First-principles data

ωB97M-V//ωB97X-D3(BJ) gives the gas-phase dissociation Rh(CO)(PMe3)⁺ → Rh(CO) + PMe3⁺ (remark: not checked against measurements) a fragmentation energy at 0 K of 3.33 eV.
ωB97M-V//ωB97X-D3(BJ) gives the gas-phase dissociation HfMeCl2⁻ → HfMeCl + Cl⁻ (remark: not checked against measurements) a fragmentation energy at 0 K of 2.67 eV.
ωB97M-V//ωB97X-D3(BJ) gives the gas-phase dissociation Si(OH)(OtBu)2⁺ → Si(OH)(OtBu) + OtBu⁺ (rearranged) (remark: not checked against measurements) a fragmentation energy at 0 K of 3.00 eV.
ωB97M-V//ωB97X-D3(BJ) predicts that the gas-phase dissociation SeCl(NEtMe)⁺ → SeCl + NEtMe⁺ (rearranged) (remark: not checked against measurements; the ion is at best metastable) has a fragmentation energy at 0 K of -0.58 eV.
ωB97M-V//ωB97X-D3(BJ) gives the gas-phase dissociation CCl3I⁺ (in loosely held pieces) → CCl3 + I⁺ (remark: not checked against measurements) a fragmentation energy at 0 K of 2.59 eV.
ωB97M-V//ωB97X-D3(BJ) predicts that the gas-phase dissociation GaH(NH3)⁻ (in loosely held pieces) → Ga(NH3) + H⁻ (remark: not checked against measurements; the ion is at best metastable; a dipole-bound anion wouldn't show in this basis) has a fragmentation energy at 0 K of 1.96 eV.
ωB97M-V//ωB97X-D3(BJ) predicts that the gas-phase dissociation Ru(allyl)(CO)⁺ → Ru(allyl)⁺ + CO (remark: not checked against measurements) has a fragmentation energy at 0 K of 1.50 eV.
ωB97M-V//ωB97X-D3(BJ) gives the gas-phase dissociation AlMe3(C2H4)⁺ → AlMe2(C2H4)⁺ + CH3 (remark: not checked against measurements) a fragmentation energy at 0 K of 0.57 eV.
ωB97M-V//ωB97X-D3(BJ) predicts that the gas-phase dissociation BCl2(acac)⁻ → BCl2⁻ + acac (acac: acetylacetonato) (remark: not checked against measurements) has a fragmentation energy at 0 K of 5.76 eV.
ωB97M-V//ωB97X-D3(BJ) gives anion dissociation (LuOF⁻ → LuO⁻ + F, gas phase) (remark: not checked against measurements) a fragmentation energy at 0 K of 5.58 eV.
ωB97M-V//ωB97X-D3(BJ) gives the gas-phase dissociation ReO2Me⁻ → ReO2 + CH3⁻ (remark: not checked against measurements) a fragmentation energy at 0 K of 5.59 eV.
ωB97M-V//ωB97X-D3(BJ) predicts that the breakup of the free RuCl2(OH)⁻ ion into separated RuCl2 and OH⁻ fragments (remark: not checked against measurements) has a fragmentation energy at 0 K of 3.80 eV.
ωB97M-V//ωB97X-D3(BJ) gives the gas-phase unimolecular decomposition of the YCl3(NH3) cation to the YCl3 cation and neutral NH3 (remark: not checked against measurements) a fragmentation energy at 0 K of 2.03 eV.
ωB97M-V//ωB97X-D3(BJ) predicts that the gas-phase dissociation BaMe2⁺ → BaMe + CH3⁺ (remark: not checked against measurements) has a fragmentation energy at 0 K of 5.59 eV.
ωB97M-V//ωB97X-D3(BJ) gives anion dissociation (ClF3⁻ → ClF2⁻ + F, gas phase) (remark: not checked against measurements) a fragmentation energy at 0 K of 0.84 eV.
ωB97M-V//ωB97X-D3(BJ) gives the gas-phase unimolecular decomposition of the GeF(OH)3 cation to the GeF(OH)2 cation and neutral OH (remark: not checked against measurements) a fragmentation energy at 0 K of 1.42 eV.
ωB97M-V//ωB97X-D3(BJ) predicts that the gas-phase dissociation SiF(NMe2)3⁺ → Si(NMe2)3⁺ + F (remark: not checked against measurements) has a fragmentation energy at 0 K of 4.24 eV.
ωB97M-V//ωB97X-D3(BJ) gives the gas-phase dissociation Mo(C4H6)(CO)2⁺ → Mo(C4H6)(CO)⁺ + CO (ligand: butadiene) (remark: not checked against measurements; far from the other functionals; a ground state's spin is unsure) a fragmentation energy at 0 K of 1.35 eV.
ωB97M-V//ωB97X-D3(BJ) gives the gas-phase dissociation WCl5(NCMe)⁺ → WCl4(NCMe)⁺ + Cl (NCMe: acetonitrile) (remark: not checked against measurements; far from the other functionals) a fragmentation energy at 0 K of 1.91 eV.
ωB97M-V//ωB97X-D3(BJ) predicts that the gas-phase dissociation Ge(SiH3)4⁺ → Ge(SiH3)3⁺ + SiH3 (remark: not checked against measurements) has a fragmentation energy at 0 K of 1.39 eV.
ωB97M-V//ωB97X-D3(BJ) predicts that the gas-phase dissociation Si(SiMe3)Cl3⁻ → SiCl3 + SiMe3⁻ (remark: not checked against measurements) has a fragmentation energy at 0 K of 3.13 eV.
ωB97M-V//ωB97X-D3(BJ) gives the gas-phase dissociation BBr3(NCMe)⁻ → BBr3⁻ + MeCN (NCMe: acetonitrile) (remark: not checked against measurements) a fragmentation energy at 0 K of 1.13 eV.
ωB97M-V//ωB97X-D3(BJ) gives the gas-phase dissociation HfF2Cl⁺ → HfFCl⁺ + F (remark: not checked against measurements) a fragmentation energy at 0 K of 6.41 eV.
ωB97M-V//ωB97X-D3(BJ) gives the gas-phase dissociation IrH2Cl2⁺ → IrH2Cl⁺ + Cl (remark: not checked against measurements) a fragmentation energy at 0 K of 3.04 eV.
ωB97M-V//ωB97X-D3(BJ) gives the gas-phase dissociation BHBr2⁻ → BBr2⁻ + H (remark: not checked against measurements) a fragmentation energy at 0 K of 3.27 eV.
ωB97M-V//ωB97X-D3(BJ) predicts that the Ni(OH) + OH⁺ product channel in the gas-phase dissociation of Ni(OH)2⁺ (remark: not checked against measurements) has a fragmentation energy at 0 K of 6.75 eV.
ωB97M-V//ωB97X-D3(BJ) predicts that the gas-phase dissociation BMe2(OH)⁺ → BMe(OH)⁺ + CH3 (remark: not checked against measurements) has a fragmentation energy at 0 K of 0.61 eV.
ωB97M-V//ωB97X-D3(BJ) gives the gas-phase O-loss channel [FeOF]⁺ → [FeF]⁺ + O (remark: not checked against measurements; unsure, as CCSD(T) disagrees; the double hybrid and the other functionals disagree; a ground state's spin is unsure) a fragmentation energy at 0 K of 1.49 eV.
ωB97M-V//ωB97X-D3(BJ) predicts that the gas-phase dissociation SnMe2(OH)⁺ → SnMe(OH)⁺ + CH3 (remark: not checked against measurements) has a fragmentation energy at 0 K of 2.88 eV.
ωB97M-V//ωB97X-D3(BJ) predicts that the gas-phase dissociation RhBr(CO)2⁻ → RhBr(CO)⁻ + CO (remark: not checked against measurements) has a fragmentation energy at 0 K of 1.10 eV.
ωB97M-V//ωB97X-D3(BJ) gives the breakup of the free CH2SiH3⁻ ion into separated SiH3 and CH2⁻ fragments (parent molecule: silylmethyl radical) (remark: not checked against measurements) a fragmentation energy at 0 K of 4.59 eV.
ωB97M-V//ωB97X-D3(BJ) predicts that the gas-phase dissociation Ga(SiH3)2⁻ → Ga(SiH3)⁻ + SiH3 (remark: not checked against measurements) has a fragmentation energy at 0 K of 2.77 eV.